First-principles data

Within Boltzmann equation in the hybrid HSE06, La2InTe (space group Cmcm) (remark: without scattering by electrons; metallic, and in good metals electrons carry most of the heat; the lattice part leaves out scattering by electrons, so may be too high) is found to have a ratio of maximum to minimum directional lattice thermal conductivity at room temperature from the Boltzmann transport equation with HSE06 of 3.00, a lattice thermal conductivity along the least conductive direction at room temperature (BTE, HSE06) of 2.95 W/(m K) and a HSE06 lattice thermal conductivity κ_lat at room temperature, averaged over x, y and z of 6.72 W/(m K).